monoclinic C₄MgSr [C2/m, #12]
functional: DFT-HSE06
remark: doubtful: the cell and its end members may not have kept one structure
energy of mixing from MgC2 and SrC2 in the C2/m structure: 0.292 meV/atom